Computed values

rutile-type TiO2 with 2 substitutional Al on the Ti sublattice and 1 vacancy on the O sublattice per 16-formula-unit cell, lowest arrangement found, (101) film strained 50% of the way to the lattice of SnO2, space group P1, the ideal rutile cell's axes, single domain at 0 K and fixed strain by r2SCAN+rVV10 with PBEsol's Born charges and ε∞ (remark: this method missed its lab check; the rutile cell can't hold a distortion that may lower it; for one orientation of the dopants; the cell is polar, so this may be a frozen ferroelectric's response; undoped rutile TiO2 comes out much too soft) → directionally averaged static relative permittivity ε_r 105, static out-of-plane permittivity 139, total (electronic + ionic) dielectric constant along a 80.3, ε_b(0) 86.1, static dielectric constant along c 148
perovskite SrTiO3 with 1 Mg for Ti and 2 La for Sr in 8 formula units, lowest arrangement found, stress-free, space group P1, pseudocubic axes a ≤ b ≤ c, single domain at 0 K and fixed strain by DFT (LDA) (remark: the same calculation in r2SCAN+rVV10 missed its lab check; functionals disagree on how polar it is; the cell is polar, so this may be a frozen ferroelectric's response; omits the quantum motion that keeps real SrTiO3 non-polar) → directionally averaged static relative permittivity ε_r 178, total (electronic + ionic) dielectric constant along a 224, ε_b(0) 161, static dielectric constant along c 149
rutile TiO2 with 2 Sr for Ti and 2 O vacancies in 8 formula units, lowest arrangement found, stress-free, space group P1, the ideal rutile cell's axes a ≤ b, single domain at 0 K and fixed strain by DFT (LDA) (remark: the same calculation in r2SCAN+rVV10 missed its lab check; the rutile cell is probably only metastable; the rutile cell is partly reconstructed; functionals give different forms of the rutile cell; undoped rutile TiO2 comes out much too soft) → directionally averaged static relative permittivity ε_r 21.0, total (electronic + ionic) dielectric constant along a 19.2, ε_b(0) 20.6, static dielectric constant along c 23.2
HfO2 with the monoclinic P21/c structure and dual cation substitution by Al (6.25%) and Ta (6.25%), polar-phase (001) in-plane lattice, ε_∥ = 0%, this phase in its lowest-energy epitaxial orientation, single quasirandom Hf28Al2Ta2O64 supercell by DFT-PBEsol (remark: not checked against measurements) → average clamped static dielectric constant 19.2, static ε_zz at fixed strain, z along the film normal, the long axis along z and the twofold axis normal to z 16.0, one third of the trace of the optical dielectric tensor 4.99, minimum principal static dielectric constant (clamped, constant strain) 15.7, intermediate principal static κ at fixed strain 20.9, largest principal low-frequency dielectric constant, clamped (fixed strain) 20.9
polar orthorhombic (Pca21) ZrO2 with Ca on 3.12% of the cation sites and compensating vacancies on 1.56% of the O sites, (111) film, ε_xx = ε_yy = +1%, single SQS cell (Zr31CaO63) by DFT-PBEsol (remark: not checked against measurements) → average clamped static dielectric constant 27.5, clamped out-of-plane dielectric constant of the film (static) 27.4, one third of the trace of the optical dielectric tensor 5.43, static k value along the long a-axis at fixed strain 23.2, ε_22(0), electronic plus ionic, at fixed strain 29.6, static relative permittivity ε_r along the polar c-axis at constant strain 29.8
polar o-phase Hf0.5Zr0.5O2 (Pca2_1) doped with La on 6.25% of cation sites, with 1.56% of the O sites vacant for charge compensation and a further 1.56% vacant uncompensated, σ = 0, single SQS configuration, Hf15Zr15La2O62 by DFT-r2SCAN (remark: not checked against measurements) → average clamped static dielectric constant 25.1, one third of the trace of the optical dielectric tensor 5.29, static k value along the long a-axis at fixed strain 21.7, ε_22(0), electronic plus ionic, at fixed strain 26.6, static relative permittivity ε_r along the polar c-axis at constant strain 27.1
tetragonal polymorph of ZrO2 (P42/nmc), in-plane lattice fixed to the polar phase's (011) plane at -2% biaxial strain, most stable orientation of this phase by DFT-PBEsol (remark: the same calculation in r2SCAN+rVV10 missed its lab check; functionals disagree widely) → average clamped static dielectric constant 58.4, static κ normal to the film at fixed strain, in-plane fourfold axis 113.4, minimum principal static dielectric constant (clamped, constant strain) 19.8, intermediate principal static κ at fixed strain 41.8, largest principal low-frequency dielectric constant, clamped (fixed strain) 113.4